Calculated properties

compound & system & theory & remark & shift of the electron barrier (positive if the effective work function rises) [eV] \\
\hline
Zr-site Si in TiN(111)/o-phase Hf$_{0.5}$Zr$_{0.5}$O$_{2}$/TiN(111) & 2.1 Å from the electrode's outer plane at interface 1, at a site bonded to 6 O, 6.3×10¹³ per cm² & PBEsol & one site in one model; the defect moves or rebonds away from this site; includes another atom's leaving its site; includes a wider rearrangement of the stack; the oxide holds a little charge at the Fermi level; only its sign was checked against measurements & 0.04 \\
C on N's site in a stack of monoclinic HfO2(010) between TiN(001) electrodes & in the electrode's outer plane at interface 1, at a site bonded to 5 Ti, 9.4×10¹³ per cm² & r2SCAN & one site in one model; only its sign was checked against measurements & 0.01 \\